Computed values

formula, space group, system, theory, remark, result, observed
Cu3PS4, Pmn21, -, "the study of doping limits (r²SCAN, against HSE06's band edges)", -, E_CBM − E_pin for n-type doping 1.07 eV; p-type Fermi level limit above E_v -1.14 eV, -
monoclinic SmCoC2, Cc, -, r²SCAN+rVV10, -, E_form -0.38 eV atom⁻¹, -
KZnP, P63/mmc, -, r²SCAN, -, E_form -0.59 eV atom⁻¹, -
tetragonal Mg36RuIr17, P4/mmm, -, r²SCAN, -, net spin moment 0.00 μ_B/atom, -
rhombohedral Sc2SiTe, R-3m, -, "r²SCAN+rVV10, from the elastic constants", -, polycrystalline longitudinal sound velocity 5.49 km s⁻¹; v_t (polycrystal) 3.19 km s⁻¹; Θ_D (elastic) 366 K, -
4H-SiC, P63mc, (10-16) surface, r²SCAN, may be polar, surface energy σ 3.47 J/m^2, SiC (phase not stated): mean surface energy = 2.8 J/m² (ceramic)
chalcopyrite ZnSiAs2, I-42d, -, r²SCAN+rVV10, -, bulk modulus 80 GPa, -
monoclinic Ba12Pd5Cu, C2/m, -, r²SCAN+rVV10, -, crystallographic density D_x 4.57 g cm⁻³; energy relative to competing phases 20 meV/atom; atomisation energy per atom 3.28 eV atom⁻¹; density of states at the Fermi level 0.59 per eV per atom, -
YAgPb, P-62m, neutral Y vacancy, r²SCAN, -, total magnetic moment change ΔM upon vacancy formation 0.00 Bohr magnetons, -
ScSbSe, P4/nmm, -, HSE, -, theoretical energy gap 0.00 eV, -
trigonal Co2Al, P-3m1, -, r²SCAN, -, bulk modulus 177 GPa, -
hexagonal V2AlS, P63/mmc, no spin, r²SCAN, -, E_form -0.43 eV atom⁻¹, -